- aqueous cleavage of the Si-C bond of Si(OH)2-CH2 in the ring Si(OH)2CH2(SiH2CH2) (a cluster model of SiC or SiCO) by acid hydrolysis with H3O⁺, 3 further explicit waters, etchant at 1 mol/L, direct path with no adduct: LC-ωPBE-D3(BJ)/SMD//B3LYP-D4 (remark: this method missed its lab check; probably too high, as the hydronium must stay beside the bond) Gibbs energy of activation at 25 °C taken as the largest increase from the reactants or any preceding minimum 117.2 kJ/mol, log10 of the reaction rate per bond in 1/s from the Eyring equation at 25 °C with 1 M etchant -7.7
- the aqueous cleavage of the Si-N bond of Si(NH2)(OH)2-NHSiH3 (a cluster model of silicon nitride) by HF with H3PO4, 3 further explicit waters, etchant at 1 mol/L, its parts already together, associative path: PBE0-D3(BJ)/SMD//B3LYP-D4 (remark: this method missed its lab check; probably overstates the barrier, as another protonated group would leave first; ωB97M-V's Si-N barriers are far below those from measured etch rates) Gibbs energy of activation at 25 °C taken as the largest increase from the reactants or any preceding minimum 54.5 kJ/mol, decadic logarithm of the Eyring–Polanyi rate per bond in s⁻¹ at 25 °C with the pre-formed etchant complex at 1 mol dm⁻³ 3.2